Computed values

monoclinic ZrO2 in P2_1/c, no. 14, interstitial N atom (N_i), M_tot = 0 μ_B at q = +1, M_tot = 1 μ_B at q = 0, metastable state at q = +1 by DD-r2SCAN (remark: a lower electronic state was found; one charge is never the lowest (negative U); such values missed their lab check) => E_abs for electron photoemission to the conduction band from q = 0 (vertical) 5.43 eV
amorphous mixed oxide of indium, gallium and zinc in the atomic proportions 2:1:1, O atom (bonded to 1 In and 2 Ga; 3.41 Å from the defect) at interstitial H (charge -1; as a hydroxyl; nearest metals Ga at 2.4 Å, In at 2.5 Å, Ga at 2.7 Å, Zn at 2.7 Å and In at 2.7 Å) by DFT (r2SCAN) (remark: not checked against measurements; a learned potential made the glass; metals trap two of the electrons, and in HSE06 such forms are almost never as stable as charge +1; includes a lasting rearrangement of the glass; without the cell's charged background, about 0.2 eV higher per unit of positive charge; with the core hole its sign may differ) => initial-state O 1s core-level shift (CLS) from the mean O binding energy in the defect-free film -0.14 eV, defect-induced initial-state shift in the O 1s binding energy of the same atom -0.10 eV
unmodified copper (110), ordered monolayer of the phosphonic acid C8H19O3P (R-PO(OH)2 → RPO3H* + ½ H2, R = octyl), grafting density 3.19 molecules/nm², 2 per simulation cell by BEEF-vdW on rev-vdW-DF2 geometries (remark: this kind of calculation missed its lab check; such changes were mostly too negative; a thicker slab binds a little more weakly) => overlayer-induced change in work function ΔW -0.99 eV
a 4-atom Ag cluster on bare RuAl(110), unreacted with the surface by DFT (PBEsol) (remark: the same calculation in r2SCAN+rVV10 missed its lab check) => energy of the heaped or upright form relative to the flat-lying form 0.94 eV
corundum-type Ga2O3, interstitial Pt atom (Pt_i), growth conditions chosen to minimise the dopant's formation energy, Pt chemical potential 0 eV referenced to the element by r2SCAN with HSE06 band edges (remark: a lower state may be missing; not checked against measurements) => defect formation energy ΔH_D,q (q = +2, E_F = E_V) 1.02 eV, defect formation energy ΔH_D,q (q = +1, E_F = E_V) 4.57 eV, defect formation energy ΔH_D,q (q = 0, E_F = E_V) 7.66 eV, defect formation energy ΔH_D,q (q = -1, E_F = E_V) 12.77 eV, defect formation energy ΔH_D,q (q = -2, E_F = E_V) 17.43 eV
β-phase Si3N4(0001) at coverages of 6.0 NH2 nm⁻² and 6.0 NH nm⁻², reaction N-H* + N-Ti(OiPr)3* → (N)2Ti(OiPr)2* + iPrOH (later ligand exchange; following N-H* + Ti(OiPr)4 → N-Ti(OiPr)3* + iPrOH; the grafted Ti is bonded to one NH of the surface), slab area 1.50 nm² per cell by transition-state theory on rev-vdW-DF2//r2SCAN+rVV10 (remark: r2SCAN+rVV10 missed its lab check on barriers; may be largely strain; the products lie above the transition state) => decimal log of the per-second rate constant for surmounting the reaction barrier at 100 °C -1.9, decimal log of the per-second rate constant for surmounting the reaction barrier at 200 °C 1.0, decimal log of the per-second rate constant for surmounting the reaction barrier at 300 °C 3.0, decimal log of the per-second rate constant for surmounting the reaction barrier at 400 °C 4.3
an N dangling bond (backed by two Si) with added H near the interface of Si3N4 on the polar faces of Al0.25Ga0.75N, 1.8 Å into the amorphous Si3N4 from interface 2, the N face, (000-1), of Al0.25Ga0.75N against Si3N4 by HISS (remark: one site in one model; a lower structure may be missing; not checked against measurements) => binding energy E_b referenced to an isolated H atom, positive for a bound state, with the defect charge unchanged at 0 4.78 eV, hydrogen binding energy referenced to the free atom (Fermi energy at the Al0.25Ga0.75N valence-band maximum, positive if favourable) 4.78 eV, energy gain on capture of a neutral H atom from vacuum (Fermi level at the centre of the Al0.25Ga0.75N gap, positive if exothermic) 4.57 eV, energy gain on capture of a neutral H atom from vacuum (Fermi level at the Al0.25Ga0.75N conduction-band minimum, positive if exothermic) 2.27 eV
wurtzite Al0.86B0.14N(0001) film sandwiched between N-terminated NbN(111) electrodes under short-circuit conditions, 8 cation planes, ordered alloy with zigzag chains of the minority cation, rock-salt NbN strained to the film, single domain, planes counted from the interface the polarization points away from by r2SCAN+rVV10 (remark: not checked against measurements; an electrode reconstructed; an interface reacted) => out-of-plane polar shift between the cation and anion sublattices at cation layer 7 0.54 Å, out-of-plane polar shift between the cation and anion sublattices at cation layer 8 0.59 Å
N substituting for O near the a-SiO2/a-InGaZnO4 interface, 0.3 Å into the amorphous SiO2 from interface 1, at a site bonded to 1 In + 1 Si + 1 Zn, Fermi level at the VBM of amorphous InGaZnO4, against N2 molecules and O2 molecules by hybrid DFT (HSE06) (remark: one site in one model; a nearby site is lower; a lower state of another sort isn't counted; includes a wider rearrangement of the stack; not converged with the cell's size; an unsure charge correction; its depth differs with its charge; not checked against measurements) => formation energy for a defect charge of +4 -2.15 eV
reaction Ni(dmap)2* → Ni(CH3N(CH3)CH2C(CH3)O)(dmap)* + H* on Ni/Si-terminated NiSi(111), dmap: 1-dimethylamino-2-propoxide by rev-vdW-DF2 (remark: this method missed its lab check) => reaction barrier measured from the adsorbed reactant 1.87 eV, TS energy vs. gas-phase reactant -2.84 eV
a free-standing (101) film of 6 cation layers cut from tetragonal (P42/nmc) Hf0.5Zr0.5O2, indexed on a 3.6 × 3.6 × 5.2 Å cell, Hf and Zr in alternate planes, bare, doped with 1 Si for Hf per 45 Å² cell, dopants in the outermost cation layer by r2SCAN+rVV10 (remark: not checked against measurements; the doped film is only metastable; the k-mesh can miss a band edge) => dopant-side electron affinity 3.13 eV
wurtzite AlN, Tc incorporated on the Al sublattice (TcAl), charge -2, spin 2, about Cs symmetry, nucleus: Al with 4 N at 1.82 to 1.91 Å, 3.01 Å from the atom with the most spin, mean of 2 alike by PBEsol on HSE06 geometries (remark: the isotropic part lacks core polarization) => ²⁷Al Fermi contact coupling A_iso 4.58 MHz, b(²⁷Al) = (A_∥ − A_iso)/2 0.45 MHz